DFT results

Calculations on ordered Ti₃Te₀.₅S₀.₅ in Pm, No. 6 with MS1 yield a density of states N(E) averaged over approximately E_F ± 0.4 eV of 0.803 states/eV per atom.